Simulation summary

Crystal & Symmetry & Case & Functional & Result \\
\hline
Al3Y9S2O & P-3m1 & - & r²SCAN & mean atomic volume 24.8 Å³ per atom \\
Al2Si2P3Br3 & P31m & sheet, 2 layers thick & sX-LDA & calculated band gap 2.67 eV \\